First-principles data

Cr1 Fe1 P2 Sr1 (I-4m2, no. 119) / DFT-r2SCAN / nearest-neighbour bond length d(Cr–P): 2.36 Å / nearest-neighbour bond length d(Fe–P): 2.36 Å / nearest-neighbour bond length d(Sr–P): 3.26 Å
LiV4Ru5 (P4/mmm) / DFT-r2SCAN / nearest-neighbour bond length d(V–Ru): 2.47 Å / nearest-neighbour bond length d(Li–Ru): 2.59 Å
Ba2 Hg3 O14 Pd7 (C2/m, no. 12) / DFT-r2SCAN / nearest-neighbour bond length d(Pd–O): 1.98 Å / nearest-neighbour bond length d(Hg–O): 2.03 Å / nearest-neighbour bond length d(Ba–O): 2.66 Å
MnRh6Cu (P4/mmm) / DFT-r2SCAN / nearest-neighbour bond length d(Mn–Rh): 2.67 Å / nearest-neighbour bond length d(Rh–Cu): 2.67 Å / shortest Rh–Rh distance: 2.67 Å
Ag6 Sc1 Y2 (C2/m, no. 12) / DFT-r2SCAN / shortest Ag–Ag distance: 2.89 Å / nearest-neighbour bond length d(Sc–Ag): 2.96 Å / nearest-neighbour bond length d(Y–Ag): 3.00 Å
C2 Ga1 Sb1 Zr4 (P-6m2, no. 187) / DFT-r2SCAN / nearest-neighbour bond length d(Zr–C): 2.32 Å / nearest-neighbour bond length d(Zr–Ga): 2.97 Å / nearest-neighbour bond length d(Zr–Sb): 3.04 Å
Ba1 Cu2 Se4 Zr1 (I222, no. 23) / r2SCAN+rVV10 / nearest-neighbour bond length d(Cu–Se): 2.30 Å / nearest-neighbour bond length d(Zr–Se): 2.55 Å / nearest-neighbour bond length d(Ba–Se): 3.37 Å
Cr1 In2 O8 W1 (Cmmm, no. 65) / r2SCAN+U / nearest-neighbour bond length d(Cr–O): 1.83 Å / nearest-neighbour bond length d(W–O): 1.90 Å / nearest-neighbour bond length d(In–O): 2.11 Å
In1 Mg2 Pd2 Sc5 (P4/mbm, no. 127) / DFT-r2SCAN / nearest-neighbour bond length d(Sc–Pd): 2.66 Å / nearest-neighbour bond length d(Sc–In): 3.01 Å / nearest-neighbour bond length d(Mg–Pd): 3.20 Å
Ni2Ru2Ir (P21/m) / DFT-r2SCAN / shortest Ni–Ni distance: 2.53 Å / nearest-neighbour bond length d(Ni–Ru): 2.54 Å / nearest-neighbour bond length d(Ru–Ir): 2.55 Å
Ca1 La8 Rh4 (C2/m, no. 12) / DFT-r2SCAN / nearest-neighbour bond length d(La–Rh): 2.85 Å / nearest-neighbour bond length d(Ca–La): 4.11 Å
Bi2 O6 Rh1 Sc1 (P21/c, no. 14) / DFT-r2SCAN / nearest-neighbour bond length d(Rh–O): 2.05 Å / nearest-neighbour bond length d(Sc–O): 2.10 Å / nearest-neighbour bond length d(Bi–O): 2.24 Å
Tl4AcNp3O12 (C2/m) / r2SCAN+U / nearest-neighbour bond length d(Np–O): 1.94 Å / nearest-neighbour bond length d(Ac–O): 2.43 Å / nearest-neighbour bond length d(Tl–O): 3.08 Å
La3NiSn (P63/mmc) / DFT-r2SCAN / nearest-neighbour bond length d(La–Ni): 2.79 Å / nearest-neighbour bond length d(La–Sn): 3.50 Å
Sr4Ag3In (Pmm2) / DFT-r2SCAN / shortest Ag–Ag distance: 2.91 Å / nearest-neighbour bond length d(Ag–In): 2.94 Å / nearest-neighbour bond length d(Sr–Ag): 3.31 Å / nearest-neighbour bond length d(Sr–In): 3.41 Å
Cs2MnZrS4 (Fddd) / r2SCAN+rVV10 / nearest-neighbour bond length d(Zr–S): 2.40 Å / nearest-neighbour bond length d(Mn–S): 2.41 Å / nearest-neighbour bond length d(Cs–S): 3.70 Å
Li2AgAl2 (R-3m) / DFT-r2SCAN / shortest Li–Li distance: 2.66 Å / nearest-neighbour bond length d(Ag–Al): 2.68 Å
RbBiGe2Cl8 (P-1) / r2SCAN+rVV10 / nearest-neighbour bond length d(Ge–Cl): 2.28 Å / nearest-neighbour bond length d(Bi–Cl): 2.68 Å / nearest-neighbour bond length d(Rb–Cl): 3.17 Å
As2 Pd4 Sn2 Sr3 (P-3m1, no. 164) / DFT-r2SCAN / nearest-neighbour bond length d(Pd–As): 2.56 Å / nearest-neighbour bond length d(Pd–Sn): 2.62 Å / nearest-neighbour bond length d(Sr–As): 3.21 Å / nearest-neighbour bond length d(Sr–Pd): 3.28 Å
Mn3 Si1 W2 (P63/mmc, no. 194) / DFT-r2SCAN / shortest Mn–Mn distance: 2.32 Å / nearest-neighbour bond length d(Mn–Si): 2.40 Å / nearest-neighbour bond length d(W–Mn): 2.77 Å
Ge3 P2 Pt1 (P1, no. 1) / DFT-r2SCAN / nearest-neighbour bond length d(Ge–P): 2.32 Å / nearest-neighbour bond length d(Pt–P): 2.42 Å / shortest Ge–Ge distance: 2.44 Å
Ho1 In1 Pt1 (P-62m, no. 189) / DFT-r2SCAN / nearest-neighbour bond length d(Pt–In): 2.76 Å / nearest-neighbour bond length d(Ho–Pt): 3.00 Å
Cd1 F6 Mg1 Pb1 (P-31c, no. 163) / DFT-r2SCAN / nearest-neighbour bond length d(Mg–F): 1.99 Å / nearest-neighbour bond length d(Cd–F): 2.23 Å / nearest-neighbour bond length d(Pb–F): 2.48 Å
Sr2SnRuO6 (Fm-3m) / DFT-r2SCAN / nearest-neighbour bond length d(Ru–O): 1.98 Å / nearest-neighbour bond length d(Sn–O): 2.02 Å / nearest-neighbour bond length d(Sr–O): 2.83 Å
2H-Ag / DFT-r2SCAN / shortest Ag–Ag distance: 2.90 Å
F1 Fe1 O1 (Pnma, no. 62) / r2SCAN+U / nearest-neighbour bond length d(Fe–O): 1.87 Å / nearest-neighbour bond length d(Fe–F): 2.10 Å
As3 Ba8 Bi1 I4 (R-3m, no. 166) / r2SCAN+rVV10 / nearest-neighbour bond length d(Ba–As): 3.27 Å / nearest-neighbour bond length d(Ba–Bi): 3.39 Å / nearest-neighbour bond length d(Ba–I): 3.62 Å
F5 Li1 Na1 Pd1 (C2/c, no. 15) / DFT-r2SCAN / nearest-neighbour bond length d(Li–F): 1.84 Å / nearest-neighbour bond length d(Pd–F): 1.95 Å / nearest-neighbour bond length d(Na–F): 2.26 Å
SrCuAs2 (P4/nmm) / DFT-r2SCAN / nearest-neighbour bond length d(Cu–As): 2.45 Å / shortest As–As distance: 2.78 Å / nearest-neighbour bond length d(Sr–As): 3.16 Å
S2 Se3 Y6 (R-3m, no. 166) / r2SCAN+rVV10 / nearest-neighbour bond length d(Y–S): 2.72 Å / nearest-neighbour bond length d(Y–Se): 2.82 Å
Ag3 Al1 Ga4 La2 (P-4m2, no. 115) / DFT-r2SCAN / nearest-neighbour bond length d(Ag–Ga): 2.55 Å / nearest-neighbour bond length d(Ga–Al): 2.65 Å / nearest-neighbour bond length d(La–Ga): 3.33 Å
Bi2 Se5 Sr2 (P-3m1, no. 164) / r2SCAN+rVV10 / nearest-neighbour bond length d(Bi–Se): 2.87 Å / nearest-neighbour bond length d(Sr–Se): 3.08 Å